Computed values

orthorhombic AgNbWAl9 (Fmm2) by HSE06 hybrid DFT → volume 15.8 A^3/atom
cubic LiTiRhSi (F-43m) by rSCAN → volume 13.1 A^3/atom
half-Heusler ScPtBi by PET-OMAD-S (machine-learned potential) (remark: without LO-TO splitting) → top zone-centre optical mode 203 cm⁻¹
CrVCoSi (F-43m) by HSE06 hybrid DFT (remark: doubtful: it includes the strain energy of another functional's geometry) → heat of formation -0.18 eV per atom
ilmenite-type nickel titanium trioxide, +4.5% uniaxial strain along [1-100] by AM05+U (remark: not the ground state) → highest spin magnetic moment among all atomic sites 1.781 Bohr magnetons [observed: unstrained NiTiO3 (trigonal, R-3): ordered moment 2.2 μB (for Ni, 4.2 K)]
hexagonal LiIBr2 (P63/mmc), +1% uniaxial strain along [1-100] by revPBE0 → computed energy gap 2.56 eV
tetragonal La2Rh2AlSi (P4mm) by HSE06 hybrid DFT → heat of formation -1.05 eV per atom
Ta3WCo2 (Fmm2), +0.75% biaxial strain in the (001) plane by HSE06 hybrid DFT (remark: without LO-TO splitting) → top zone-centre optical mode 352 cm⁻¹
tetragonal LaPtSi (I41md), -1% biaxial strain in the (001) plane by vdW-DF-cx → DOS within ~0.2 eV of EF 0.628 states/eV per atom, strain energy per atom 2.146 meV atom⁻¹, avg. in-plane stress (+ = tension) -1.542 GPa
tetragonal La2CdCu (P4/mmm) by HSE06 hybrid DFT → computed energy gap 0.00 eV
orthorhombic Ca3ZnO4 (Cmmm), -0.8% uniaxial strain along [001] by DFT-LDA → volume 12.1 A^3/atom
La2AgZn3 (Cm) by DFT (PBEsol) → heat of formation -0.33 eV per atom
Ba2RhTaO6 (Fm-3m) by TASK (remark: doubtful) → CBM effective mass 0.41 m₀
monoclinic In2BiSbSe4 (P2/m) by vdW-DF2 → volume 32.5 A^3/atom
monoclinic GaAl3P3Sb (Cm), at 4 GPa by LMBJ → computed lowest direct band-gap energy E_dir 1.046 eV
BaAu2SiS3Se (P1) by DFT (PBEsol) → CBM effective mass 0.30 m₀